First-principles data

Mg2ZnCd3O6 (Cm) / PBEsol / volume: 13.9 Å³/atom
SrFe<sub>2</sub>HfO<sub>6</sub> (#146), point defect V<sub>Sr</sub> (q = 0), 40-atom supercell / PBE / net spin moment of the cell: 2.001 μB / largest spin moment on one atom: 3.738 μB
(11-20)-oriented Si<sub>2</sub>CGe surface (#160), 10.1 Å thick film / RPBE (remark: doubtful: the cells may differ in a second way, such as a distortion that only some of them made, so their differences needn't come from the stated change) / density of states at the Fermi level: 0.284 states/eV per atom
SiS2-type BeCl<sub>2</sub>, point defect V<sub>Be</sub> (q = 0), 30-atom supercell, Be-rich conditions / PBEsol+D3(BJ) (remark: doubtful: it includes the strain energy of another functional's geometry) / formation energy: 6.21 eV
ordered InAl<sub>0.5</sub>Ga<sub>0.5</sub>O<sub>3</sub> (#146) / SevenNet-0 (machine-learned potential) / formation energy: -1.97 eV/atom
Al<sub>2</sub>PCl<sub>2</sub>Br (#10), point defect Ti<sub>Al</sub> (next to 2 Br, 1 Cl and 1 P), 1 out of 8 / PBE+D3(BJ) / net spin moment of the cell: 1 μB / largest spin moment on one atom: 0.693 μB
ordered In<sub>0.5</sub>Ga<sub>0.5</sub>Te<sub>0.25</sub>Se<sub>0.75</sub>, free-standing 2D crystal / HSE06 (remark: doubtful) / ionization potential: 6.05 eV
PtCu2 (I4/mmm), (001) surface, 19.6 Å film / PBEsol / density of states within about 0.2 eV of the Fermi level: 0.399 states/eV per atom
Ta2NbN3 (P3) / r²SCAN / density of states within about 0.4 eV of the Fermi level: 0.101 states/eV per atom
BeZn<sub>5</sub>O<sub>6</sub> (#157) / PBE / lattice constant a: 5.515 Å / lattice constant c: 5.151 Å
Y<sub>3</sub>LuO<sub>6</sub> (#8) / HSE06@PBE / calculated band gap: 5.99 eV
(0 1 0)-oriented Ti<sub>2</sub>PtNiSi<sub>2</sub> surface (#26), 21.7 Å thick film / r²SCAN (remark: doubtful: it includes the strain energy of another functional's geometry) / surface energy: 2.61 J/m2